Simulation summary

| Crystal | System | Method | Remark | log10 of the ratio of the uptake rate on Cu(111) to that on SiO2 at 150 °C |
|---|---|---|---|---|
| pair of bare Cu(111) and, as its reference, amorphous SiO2 with 4.1 OH/nm² | initial uptake of tetraisopropoxohafnium after the inhibitor aniline (100 Pa; a layer with a one-molecule gap in each cell wherever it stays), precursor at 10 Pa | transition-state theory on optB88-vdW//r2SCAN+rVV10 (no better than guessing on published processes) | r2SCAN+rVV10 missed its lab check on sticking probabilities; first steps on ideal surfaces, not a film's selectivity; one patch of a glass that a learned potential made; the slab has a lower form; this approach missed its lab check on selectivity; uptake on Cu(111) is rough | 0.0 |